First-principles data

Ni8Al intermetallic (I4/mmm), (001) face, d_slab = 3.5 Å by r2SCAN -> DOS within ~0.2 eV of E_F 1.255 states/eV per atom, spin polarization around the Fermi energy -72.83 %, largest local magnetic moment (spin contribution) 0.671 μB
Sc6InAl5 intermetallic (Immm), neutral Sc vacancy defect (VSc) (next to 6 Al, 2 In and 6 Sc), 24-atom host supercell, chemical potentials taken from the elemental phases by LDA (remark: doubtful: it includes the strain energy of another functional's geometry) -> formation energy E_f 1.5 eV
Ba2Rh intermetallic (P42/mnm), neutral interstitial O (O_i), supercell size: 24 atoms, chemical potential limit: Ba-rich by r2SCAN -> formation energy E_f -4.7 eV
Pt2Sn3 intermetallic (R-3c), (10-11) face, d_slab = 11.1 Å by SG4 (remark: doubtful: it includes the strain energy of another functional's geometry) -> specific surface energy 1.1 J/m2